Computed values

Within PBEsol+SOC, a sheet of Mn2GeI6 (space group P-31m) (1 layer) (remark: not the ground state) is found to have a largest spin moment on one atom of 4.342 μB and a largest orbital moment on one atom, in size of 0.027 μB.

Within WC, Sn substituting for Sb in Sr3BSbO3 (space group P63/mmc) (1 in 6) (remark: doubtful: it includes the strain energy of another functional's geometry) is found to have a substitution energy of 2.06 eV.

Within HSE, a Zn-on-Ga substitution (Zn$_{Ga}$) (site 2 of 2) in triclinic InGaBAs$_3$ (space group P1) (site fraction 1/4) is found to have a theoretical widest gap near the Fermi level of 0.331 eV and a theoretical gap between filled and empty levels of 0.000 eV.

Ga substituting for Si (next to 4 Hf, 2 Si and 3 Zr) in HfZrSi2 (space group Amm2) (1 in 12) was studied in optB88-vdW (remark: doubtful: it includes the strain energy of another functional's geometry), where its substitution energy equals 0.21 eV.

Within r²SCAN, hexagonal Cs$_2$AgAuTe$_2$ (space group P-6m2) is found to have a formation energy of -0.79 eV per atom.

Within GGA-PBEsol, a neutral Zr vacancy (V$_{Zr}$) (site 2 of 2) in monoclinic Zn$_3$Al$_2$Zr$_3$N$_8$ (space group Cm) (32-site supercell, all Δμ = 0 relative to the elemental phases) is found to have a formation energy of 9.65 eV.

Within SOGGA11, a neutral Ni-on-Sc antisite defect (Ni$_{Sc}$) in orthorhombic ScNi$_3$B$_2$ (space group Imma) (36-site supercell, all Δμ = 0 relative to the elemental phases) (remark: doubtful: it includes the strain energy of another functional's geometry) is found to have a formation energy of 0.94 eV.

A Cl-on-Se substitution (Cl$_{Se}$) in tetragonal LiInSe$_2$ (space group I4$_1$/amd) (site fraction 1/16) was studied in WC (remark: doubtful: it includes the strain energy of another functional's geometry), where its substitution energy equals -1.45 eV.